Within PBE0-D3(BJ)//ωB97X-D3(BJ), the reactant complex of the gas-phase reaction Al(CH3CH(CH3)O)(CH3)2 + SiH3NHSiH3 → Al(N(SiH3)2)(CH3)2 + CH3CH(CH3)OH (singlet; second reactant: a molecular model of an imide bridge; surface modeled: silicon nitride) (remark: not checked against measurements) is found to have a H − H(separated reactants) at 298 K of -72.9 kJ mol⁻¹.
A surface step running in the [011] direction on the (100) facet with aluminum termination of ruthenium aluminide (RuAl) [Pm-3m, cubic] (unreconstructed, one layer high, from the vicinal (3 -1 1) surface with terraces 6.3 Å wide, second lowest-energy edge termination in PBEsol at midway chemical potentials, whose least coordinated atom is Al with 4 neighbours, with 1 more Al atom per period than the crystal and its terraces would have) was studied in GGA-PBEsol (remark: the same calculation in r2SCAN+rVV10 missed its lab check), where its step energy per repeat unit at the midpoint of the pure-element chemical potential limits equals 1907 meV, its formation energy per unit length of step edge (chemical potentials centered between the pure-element bounds) equals 453.0 meV/Å, its step formation energy per period in the Ru-rich limit (μ_Ru of pure Ru) equals 2522 meV and its step formation energy per period in the Al-rich limit (μ_Al of pure Al) equals 1293 meV.
The reaction O-H* + Si(nPr)Cl3 → O-SiCl3* + C3H8 (first ligand exchange) on amorphous SiO$_{2}$ with 4.1 OH/nm² (1.45 nm² cell) was studied in transition-state theory on ωB97M-V//r2SCAN+rVV10 (remark: r2SCAN+rVV10 missed its lab check on barriers; one patch of a glass that a learned potential made), where its log10 of the rate constant in s⁻¹ from the adsorbed state at 300 °C equals -7.0 and its log10 of the rate constant in s⁻¹ from the adsorbed state at 400 °C equals -4.2.
Butyl(dimethylamino)dimethylsilane adsorbed on amorphous Al$_{2}$O$_{3}$ with 7.2 OH/nm² (2.22 nm² cell) was studied in r2SCAN+rVV10 (remark: one patch of a glass that a learned potential made; the slab has a lower form), where its Δμ per cell on adsorption (positive for positive end outward) equals 0.56 e Å, its zero-point correction to the adsorption energy, ΔE$_{ZPE}$ equals 0.14 eV and its ΔS$_{ads}$ (harmonic, 250 °C, 1 bar) equals -247 J/(mol K).
dissociation of adsorbed SiHBr into SiH* and Br* on Si-terminated C54 TiSi$_{2}$(111) was studied in optB88-vdW//rev-vdW-DF2 (remark: the same calculation in rev-vdW-DF2 missed its lab check), where its energy barrier for the surface reaction from the adsorbed initial state equals 0.49 eV.
The reaction N-H* + Ru(EtCp)(dmpd) → N-Ru(dmpd)* + EtCpH (Ru(EtCp)(dmpd) = (2,4-dimethylpentadienyl)(ethylcyclopentadienyl)ruthenium) at a full inhibitor layer of acetic acid (bound by AcOH + NH2* → C2H3O2* + NH3; 4.3 per nm²) on amorphous Si3N4 with 4.3 NH2 and 4.3 NH per nm² (1.16 nm² cell, gas at 10 Pa) was studied in transition-state theory on optB88-vdW//r2SCAN+rVV10 (remark: not checked against measurements; a spectator ligand has slipped on or left its metal; its edge-sharing tetrahedra may be unusually reactive; one patch of a glass that a learned potential made; the slab has a lower form; with estimated vibrations), where its log10 of the rate constant from the adsorbed state in s⁻¹ at 250 °C equals -19.0.
The reaction HfCl4 → HfCl3* + Cl* at a full inhibitor layer of benzotriazole (bound by benzotriazole → C6H5N3*; 1.9 per nm²) on bare (0001) face of ruthenium (1.57 nm² cell) was studied in r2SCAN+rVV10, where its Hf–Cl distance of the forming or breaking bond in the activated complex equals 3.31 Å and its Cl–Ru distance of the forming or breaking bond in the activated complex equals 2.42 Å.
aqueous-phase Si–N bond breaking by H$_{3}$PO$_{4}$ in silicon nitride modeled by the Si(NHSiH$_{3}$)F$_{2}$-NHSiH$_{3}$ cluster (3 further explicit waters, etchant at 1 mol/L, associative path) was studied in B3LYP-D4/C-PCM (remark: this method missed its lab check; ωB97M-V's Si-N barriers are far below those from measured etch rates), where its rise in G at 25 °C evaluated between the same two points as the ωB97M-V barrier equals 34.2 kJ mol⁻¹.
Within RPBE//rev-vdW-DF2, the elementary step Al(N(CH$_{3}$)$_{2}$)(Cp)* → Al(N(CH$_{3}$)$_{2}$)* + (Cp)* on the mixed Al/Ir termination of IrAl(110) (remark: this method puts whole depositions too far uphill) is found to have a reaction energy with each species adsorbed separately of -0.21 eV.
electron-impact dissociative attachment of IrF$_{2}$ gas forming IrF and F⁻ was studied in ωB97M-V//ωB97X-D3(BJ) (remark: not checked against measurements), where its 0 K thermochemical threshold energy equals 1.58 eV.
gaseous CCl2 was studied in PBE0-D3(BJ), where its permanent electric dipole moment equals 1.10 D, its highest occupied molecular orbital (HOMO) energy equals -7.57 eV, its calculated HOMO-LUMO energy gap equals 4.23 eV, its zero point energy equals 10.9 kJ mol⁻¹, its standard absolute molar entropy, 298 K equals 265 J/(mol K) and its harmonic frequency of the strongest IR band equals 790 1/cm.
polar orthorhombic (Pca21) ZrO2 with V on 12.5% of the cation sites and compensating vacancies on 3.12% of the cation sites (stress-free, one quasi-random Zr27V4O64 cell, lowest unconstrained path found for polarization reversal in 32 formula units) was studied in LDA (remark: not checked against measurements), where its polarization reversal barrier equals 26.9 meV per formula unit.